Computed values

| formula | symmetry | case | method | EA [eV] |
|---|---|---|---|---|
| PdSeS | Pca21 | (010) surface, 11.4 Å film | DFT (PBEsol) | 4.42 |